DFT results

a-InGaZnO4 (cooling rate 270 K/ps), O atom (bonded to 1 In and 2 Ga at 1.82 to 2.12 Å), pristine, quenched model 2 by HSE06 on r²SCAN geometries (remark: such values missed their lab check; a learned potential made the glass) → C_Q(¹⁷O) 4.85 MHz